Computed values

Q: What does DFT-r2SCAN give for cubic Ca₃NTe (Pm-3m, no. 221)?
A: The n(N 2p) per atom summed over filled states is 4.9, the centroid of the occupied N 2p PDOS (E_F = 0) is -3.45 eV, the n(Te 5s) per atom summed over filled states is 1.8, the centroid of the occupied Te 5s PDOS (E_F = 0) is -13.33 eV, the n(Te 5p) per atom summed over filled states is 5.2 and the centroid of the occupied Te 5p PDOS (E_F = 0) is -5.09 eV.

Q: What does r2SCAN+rVV10 give for rhombohedral Y₈NTe₄Se₃ (R-3m, no. 166)?
A: The n(Te 5p) per atom summed over filled states is 4.6, the centroid of the occupied Te 5p PDOS (E_F = 0) is -4.03 eV, the n(Se 4p) per atom summed over filled states is 4.5 and the centroid of the occupied Se 4p PDOS (E_F = 0) is -5.28 eV.